Computed values

crystal; symmetry; method; result; experiment
CaMgPt₂; P6₃/mmc; DFT (r2SCAN); "mass density 9.69 g/cm^3; energy above the convex hull of competing phases 125 meV per atom; cohesion energy 4.62 eV atom⁻¹; total density of states (TDOS) at EF 0.30 per eV per atom"; -
potassium bromide; P6₃/mmc; DFT (PBE); theoretical direct gap Eg^dir 3.97 eV; KBr (Fm-3m): band gap 7.6 eV
MgCo₂NiC; P4/mmm; DFT (r2SCAN); formation energy 0.0 eV atom⁻¹; -
Sc₂InCl₅F₂; C2/m; r2SCAN+rVV10; net magnetic moment μ 0.0 μB/atom; -
Mo₃O₃Cl₁₁; P1; r2SCAN+U+rVV10; formation energy -1.1 eV atom⁻¹; -
CsInF₄; P4/mmm; hybrid DFT (HSE06); net magnetic moment μ 0.0 μB/atom; -
disilver selenide; P6₃/m; hybrid DFT (HSE06); theoretical band gap 2.5 eV; Ag2Se (P212121): band gap 0.07 eV (approximate)
CsOsCl₆; F-43m; r2SCAN+rVV10; net magnetic moment μ 0.0 μB/atom; -
NiMnS₂; P-3m1; DFT (r2SCAN); "mass density 4.79 g/cm^3; energy above the convex hull of competing phases 15 meV per atom; cohesion energy 4.24 eV atom⁻¹"; -
Zr₆FeBi₂; P-62m; DFT (r2SCAN); "site magnetic moment (max.) 2.08 μ_B; net magnetization 0.00 T; absolute spin polarisation at the Fermi level 0.0 %; energy gain of the FM state over the most stable alternative spin configuration -6 meV per magnetic atom"; -
Co₉Ni; P-3m1; DFT (r2SCAN); formation energy 0.0 eV atom⁻¹; -
CaMn2Al2; I4/mmm; DFT (r2SCAN); theoretical band gap 0.0 eV; -
hexagonal Mn₃Ge; P6₃/mmc; DFT (r2SCAN); net magnetic moment μ 0.7 μB/atom; Mn3Ge (D0_22, I4/mmm): saturation moment per atom 0.23 μB (298 K, composition Mn3.4Ge)
EuNi5P3; Cmcm; DFT (PBE); "site magnetic moment (max.) 6.64 μ_B; net magnetization 0.00 T; absolute spin polarisation at the Fermi level 0.0 %; energy gain of the FM state over the most stable alternative spin configuration -3 meV per magnetic atom"; -
CePtP; P6₃/mmc; DFT (r2SCAN); formation energy -1.5 eV atom⁻¹; -
Ra2PbSn2S5; Pc; r2SCAN+rVV10; weight loss as sulfur in the first decomposition step 6.1 %; -
ZrTi3Be3Si3; Amm2; DFT (r2SCAN); "elastic shear modulus 96 GPa; elastic modulus 235 GPa"; -
Ni₃Al₃Si₄; Im-3m; DFT (PBE); net magnetic moment μ 0.0 μB/atom; -
PdTc(SO₄)₃; R-3; DFT (r2SCAN); formation energy -1.3 eV atom⁻¹; -
tristrontium diphosphide; Pnma; DFT (r2SCAN); net magnetic moment μ 0.0 μB/atom; -
silver tetrachloropalladate(II); Cmce; DFT (PBE); "mass density 4.43 g/cm^3; energy above the convex hull of competing phases 8 meV per atom; cohesion energy 2.56 eV atom⁻¹"; -
Ba₆PbGe₂; P-62m; r2SCAN+rVV10; "mass density 5.42 g/cm^3; energy above the convex hull of competing phases 46 meV per atom; cohesion energy 3.37 eV atom⁻¹; total density of states (TDOS) at EF 0.02 per eV per atom"; -
Li₃LaO; P4/nmm; DFT (r2SCAN); "mass density 2.52 g/cm^3; energy above the convex hull of competing phases 19 meV per atom; cohesion energy 3.51 eV atom⁻¹; total density of states (TDOS) at EF 0.47 per eV per atom"; -
NaAuBe₂As₂; P-3m1; HSEsol; "theoretical direct gap Eg^dir 0.86 eV; mass density 6.35 g/cm^3; energy above the convex hull of competing phases 179 meV per atom"; -